Simulation summary

vdW-DF2 gives intermetallic AmBi in No. 166 a mean atomic volume of 38.2 Å³ per atom.